First-principles data

Compound  Space group  Functional  E_form [eV atom⁻¹]
NiBeSi  P4/nmm  r²SCAN  -0.19
Rb2PbMgBr6  C2/m  r2SCAN+rVV10  -1.63